DFT results

scalar-relativistic ωB97M-V run on an isolated pair of neutral Be and Te atoms, lowest electronic state found, head-on collision, by centre-of-mass energy (remark: not checked against measurements) finished: distance of closest approach at 1 eV = 1.624 Å, distance of closest approach at 3 eV = 1.534 Å, distance of closest approach at 10 eV = 1.351 Å, distance of closest approach at 30 eV = 1.102 Å, distance of closest approach at 100 eV = 0.811 Å, distance of closest approach at 300 eV = 0.589 Å
scalar-relativistic LDA run on neutral H atom interacting with a neutral Bi atom in vacuum, lowest electronic state found, head-on collision, by centre-of-mass energy (remark: not checked against measurements; lacks spin-orbit coupling, which matters here) finished: distance of closest approach at 1 eV = 1.254 Å, distance of closest approach at 3 eV = 1.177 Å, distance of closest approach at 10 eV = 1.016 Å, distance of closest approach at 30 eV = 0.811 Å, distance of closest approach at 100 eV = 0.573 Å